diffusion of the interstitial O along the (101)[010] symmetric tilt grain boundary in θ-CuAl2 / GGA-PBEsol (remark: not checked against measurements; a lower structure of the clean boundary exists) / E$_{segr}$ vs the same defect in bulk CuAl$_{2}$ (<0 = bound): -0.51 eV